Simulation summary

We ran rev-vdW-DF2 on cyclo-C(CHCH$_{3}$)CHCHCHCHCH_ads at the Mo(321) surface and found that its q$_{Bader}$(ads) is -1.14 e, its work function change upon adsorption at one adsorbate per 1.11 nm² is -0.57 eV and its ω$_{max}$ of the adsorbate (harmonic) is 3077 cm⁻¹.

When CHF$_{3}$ adsorbed on amorphous SiO$_{2}$ functionalized with Si-CH$_{3}$ groups at 4.1 per nm² (coverage 0.69 per nm², intact) is calculated with r2SCAN+rVV10 (remark: one small patch, and a learned potential made the glass), the total Bader charge summed over the adsorbate atoms, net of nuclear charge is -0.02 e and the vacuum-level change caused by the adsorbate is 0.16 eV.

When CHOH coadsorbed with EtCp on Ru(0001) (EtCp preadsorbed at 1.3 nm⁻²) (1.59 nm² cell) is calculated with rev-vdW-DF2 (remark: an adsorbed state may be short-lived), the q$_{Bader}$(ads) is -0.48 e, the adsorption-induced work function change is -0.16 eV and the ω$_{max}$ of the adsorbate (harmonic) is 3478 cm⁻¹.

We ran r2SCAN+rVV10 on Ti(OtBu)4 adsorbed on hydroxylated α-Al2O3(0001), with 15.3 bridging OH per nm² (coverage 0.73 per nm², intact) and found that its total Bader charge summed over the adsorbate atoms, net of nuclear charge is 0.00 e and its vacuum-level change caused by the adsorbate is -0.18 eV.

When CH3CO adsorbed on Ru/Si-terminated CsCl-type RuSi(110) is calculated with rev-vdW-DF2, the q$_{Bader}$(ads) is -0.31 e, the work function change upon adsorption at one adsorbate per 0.97 nm² is -0.39 eV and the ω$_{max}$ of the adsorbate (harmonic) is 3029 cm⁻¹.

We ran rev-vdW-DF2 on O$_{3}$ adsorbed on Rh(111) with a precoverage of 3.0 CH$_{2}$CHCH$_{2}$ nm⁻² (1.01 nm² cell) (remark: includes a transfer of charge that depends on the cell, and is probably overstated; an adsorbed state may be short-lived; only a state on top of the layer, and a chemisorbed one may have been missed; it may split as it lands) and found that its q$_{Bader}$(ads) is -0.52 e, its adsorption-induced work function change is 1.09 eV and its ω$_{max}$ of the adsorbate (harmonic) is 1031 cm⁻¹.

We ran r2SCAN+rVV10 on Ir(111) with adsorbed MoF$_{6}$ and no other surface species or termination layer (coverage 0.98 per nm², intact) (remark: partly dissociated, with a bond stretched by over 18%) and found that its total Bader charge summed over the adsorbate atoms, net of nuclear charge is -0.92 e and its work function change upon adsorption is 0.97 eV.

We ran rev-vdW-DF2 on AlH adsorbed on Al-terminated RuAl(100) and found that its q$_{Bader}$(ads) is -0.58 e, its work function change upon adsorption at one adsorbate per 1.07 nm² is 0.57 eV and its ω$_{max}$ of the adsorbate (harmonic) is 1230 cm⁻¹.

When CH$_{2}$CCHC(CH$_{2}$)O adsorbed on the NiSi (010) facet terminated by nickel and silicon (b axis shortest, c axis longest) is calculated with rev-vdW-DF2, the q$_{Bader}$(ads) is -2.16 e, the work function change upon adsorption at one adsorbate per 1.16 nm² is -0.51 eV and the ω$_{max}$ of the adsorbate (harmonic) is 3148 cm⁻¹.

When PF$_{3}$ on Si-terminated tetragonal MoSi$_{2}$(112) with 15.7 preadsorbed Si atoms/nm² (1.65 nm² cell) is calculated with rev-vdW-DF2 (remark: the search may have missed a lower arrangement of the layer; the layer is metastable), the q$_{Bader}$(ads) is -1.02 e, the adsorption-induced work function change is 0.17 eV and the ω$_{max}$ of the adsorbate (harmonic) is 816 cm⁻¹.